Calculated properties

[PET-OMAD-S (machine-learned potential)] Ga4As3P [P-43m]: speed of sound (longitudinal, polycrystalline) = 4.854 km/s, v_t (polycrystal) = 2.776 km/s, Debye temperature Θ_D from the average sound velocity = 327.6 K
[PET-MAD-S 1.6 (machine-learned potential)] monoclinic Al6P3SbAs2 [Pm]: speed of sound (longitudinal, polycrystalline) = 6.179 km/s, v_t (polycrystal) = 3.549 km/s, Debye temperature Θ_D from the average sound velocity = 414.7 K
[PBEsol] diamond-cubic Ge [Fd-3m] (remark: doubtful: the k-mesh, or the interpolation on it, may be too coarse): speed of sound (longitudinal, polycrystalline) = 4.854 km/s, v_t (polycrystal) = 2.805 km/s, Debye temperature Θ_D from the average sound velocity = 325.1 K [expt.: longitudinal speed of sound 5400 m/s, or 5.4 km/s, transverse speed of sound 3.1 km/s (293 K), Debye temperature 370 K (diamond, 0 K)]
[PBEsol] cubic Cs4BrCl3 [Im-3m]: speed of sound (longitudinal, polycrystalline) = 2.717 km/s, v_t (polycrystal) = 1.560 km/s, Debye temperature Θ_D from the average sound velocity = 157.9 K